DFT results

- Ni3PtSi8 [R-3m, rhombohedral]: MACE-MPA-0 (machine-learned potential) G_H 35.72 GPa, Hill Young's modulus E_H 99.34 GPa, elastic constant C11 190.3 GPa, elastic constant C12 122.2 GPa, elastic constant C13 131.0 GPa, elastic constant C33 220.8 GPa
- chalcopyrite magnesium silicon diphosphide: revPBE (remark: doubtful: it includes the strain energy of another functional's geometry) total-energy difference E − E_Pna21 -0.500 meV/atom
- Al4As3Sb [P-43m, cubic], +3% uniaxial strain parallel to [001]: PBE average electron effective mass 0.12 mₑ
- Bi2Te [P4/nmm, tetragonal]: r2SCAN+D3(BJ) density of electronic states g(E) within roughly 0.2 eV on either side of the Fermi level 0.551 states/eV per atom
- Al2Cu [P4/mmm, tetragonal]: r2SCAN (remark: without LO-TO splitting) ω_max(Γ) 355 cm⁻¹
- Al3Au2Ga [Pmmm, orthorhombic], under 6 GPa: PBE cell volume per atom 18.1 A^3/atom
- ScTe10V, atomically thin sheet, biaxial strain ε_∥ = -0.8%: PBE density of electronic states g(E) within roughly 0.2 eV on either side of the Fermi level 0.388 states/eV per atom, spin polarization near the Fermi level 34.55 %, maximum local spin moment 1.123 μB, strain energy 1.221 meV/atom, average in-plane stress σ_2D (+ tensile, − compressive) -0.523 N/m
- GePt2SiTi2 [P-4m2, tetragonal], +1.6% biaxial strain parallel to (001): PBE cell volume per atom 17.7 A^3/atom